Computed values

MACE-MPA-0 (machine-learned potential) gives NdBiSbO4Cl (I4/mmm) a C<sub>44</sub> of 2.46 GPa and a VRH Poisson's ratio of 0.379.